Within r2SCAN meta-GGA, tetragonal dimanganese arsenide (space group P4/nmm, no. 129) (+3% strain along the [100] axis, no transverse cell relaxation) is found to have a lowest optical-branch frequency at the BZ center (negative for an imaginary mode) of 89.86 cm-1.
Rb2Ag2ThS4 (space group C2/m) was studied in r2SCAN meta-GGA, where its lowest optical-branch frequency at the BZ center (negative for an imaginary mode) equals 52.62 cm-1, its mean electronic dielectric constant ε∞ equals 4.895 and its orientationally averaged refractive index in the long-wavelength limit equals 2.212.
Within DFT (PBEsol), monoclinic Y4In3GaSe2 (space group Pm, no. 6) (+1.6% axial strain in the [010] direction) is found to have a lowest optical-branch frequency at the BZ center (negative for an imaginary mode) of 51.44 cm-1.
Within DFT-LDA, GaAl2P3 (space group Immm) (on the lattice of GaAl2As3) is found to have a lowest optical-branch frequency at the BZ center (negative for an imaginary mode) of 29.72 cm-1.